Simulation summary

At the GGA-PBE level, a neutral missing Ba atom in Ag1 Ba1 Bi1 in P6₃/mmc, no. 194 (24-atom cell, from the pure elements) (remark: doubtful: it includes the strain energy of another functional's geometry) shows a formation energy of 3.50 eV. At the SevenNet-l3i5 (machine-learned potential) level, a neutral missing F atom in F8 Na3 Pa1 in I4/mmm, no. 139 (24-atom cell, from the pure elements) shows a formation energy of 4.24 eV. At the PET-OMat-S (machine-learned potential) level, a neutral missing Al atom in NaTl-type LiAl (32-atom cell, Al-rich) shows a formation energy of 0.92 eV. At the PBE+D3(BJ) level, a neutral missing Se atom (site 2 of 3) in Se3 Te1 Ti1 Zr1 in Pm, no. 6 (24-atom cell, from the pure elements) shows a formation energy of 2.39 eV. According to PBE+D3, a neutral O vacancy in alpha-LiAlO2 in R-3m (28-atom cell, from the pure elements) (remark: doubtful: it includes the strain energy of another functional's geometry) has a formation energy of 6.83 eV. According to MACE-MPA-0 (machine-learned potential), a neutral N vacancy in WC-type NbN in P-6m2 (36-atom cell, N-rich) has a formation energy of 3.33 eV. At the MACE-MPA-0 (machine-learned potential) level, a neutral Ge vacancy in V6GaGe in Pm-3 (32-atom cell, from the pure elements) shows a formation energy of 4.07 eV. According to GGA-PBE, a neutral missing Fe atom in hexagonal FeTe (32-atom cell, Te-rich) has a formation energy of -0.45 eV.